According to r2SCAN, SiGe7 (Cm) has a volume of 22.4 Å³/atom.
At the WC level, WAgCoCu (F-43m) (remark: doubtful) shows a net moment of 0.21 μB/atom.
At the HSE06 level, monoclinic ordered TiSe₀.₇₅S₀.₂₅ (C2) shows a computed band gap of 0.00 eV.
At the r2SCANh level, HP1-SiS₂ shows a computed band gap of 4.27 eV.